Crystal  Case  Method  Remark  Ligand uptake energy (negative = exothermic) [eV]
clean surface of amorphous Al2O3  reaction Al(hfac)2* + Hhfac(g) → Al(hfac)3* + H* (on O) at a top Al atom (originally bonded to 3 O), lateral cell area of 1.11 nm²  ωB97M-V//r2SCAN+rVV10  not checked against measurements; a state may be metastable; crowded by its periodic images; one patch of a glass that a learned potential made  -1.52
α-AlF3(01-12) plus one AlF3 unit  reaction Al(C2H5)2* + F* + Zn(C2H5)2(g) → Al(C2H5)3* + ZnF(C2H5)(g) at the added Al atom (originally bonded to 5 F), lateral cell area of 1.92 nm²  HSE06-D3(BJ)//r2SCAN+rVV10  not checked against measurements; a state may be metastable  1.61